Calculated properties

When SiSe2 [P21/c] is calculated with r2SCAN+rVV10, the hole DOS mass mdh is 4.0 mₑ, the hole effective density of states (Nv) at 300 K is 2e+20 per cm³ and the ΔE(VB1–VB2) is 0.00 eV.

We ran DFT (r2SCAN) on Sr2Cu4Ge3Si [P-4m2] and found that its reflectance at 450 nm is 28 %, its reflectance at 550 nm is 56 %, its reflectance at 633 nm is 66 % and its reflectance at 650 nm is 68 %.

When C14H22CoN4O10 [P-1] is calculated with r2SCAN+rVV10, the K/G is 2.35, the P-wave velocity VP is 4.06 km/s, the shear-wave speed cs is 2.11 km/s, the Debye sound velocity vD is 2.37 km/s, the Debye temperature is 342 K and the lower limit of lattice thermal conductivity is 1.1 W m⁻¹ K⁻¹.

We ran DFT (r2SCAN) on Ca3Cu2In4 [C2/m] and found that its E_form is -0.4 eV per atom.